1. ordered W0.5Mo0.5Se2, 2D form, +2.25% uniaxial strain in its plane, at right angles to a shortest lattice vector, other dimensions held: WC ionization energy 5.3 eV
2. Bi3SbSe6, 2D form, +1% uniaxial strain in its plane, at right angles to a shortest lattice vector: DFT (PBEsol) ionization energy 5.8 eV
3. CdI2, sheet: hybrid DFT (HSE06) ionization energy 7.0 eV
4. ScSbSeTe2, 2D form, -2.4% biaxial strain in its plane: hybrid DFT (HSE06) (remark: doubtful) ionization energy 5.9 eV
5. Ge2Sb2S5, sheet: DFT (PBEsol) ionization energy 5.4 eV
6. Sn3PbO4, 2D form, +0.8% uniaxial strain in its plane, at right angles to a shortest lattice vector: DFT (PBE) (remark: doubtful) ionization energy 5.4 eV
7. Bi2InSbTe6, 2D form, +1.5% biaxial strain in its plane: PW91 (remark: doubtful) ionization energy 5.4 eV
8. ordered In0.5Ga0.5S, 2D form: DFT (PBE) (remark: doubtful) ionization energy 6.2 eV
9. ordered Sn0.5Ge0.5Se, 2D form, -1% uniaxial strain along a shortest lattice vector: hybrid DFT (HSE06) (remark: doubtful: the k-points may have missed a band edge, or a crossing of bands) ionization energy 5.1 eV
10. GeSe, 2D form: HSE06@PBE (remark: doubtful) ionization energy 6.5 eV
11. Bi5SbS9, 2D form: DFT (PBE) ionization energy 6.2 eV
12. InS, sheet, -0.75% uniaxial strain in its plane, at right angles to a shortest lattice vector: PBE+SOC ionization energy 6.3 eV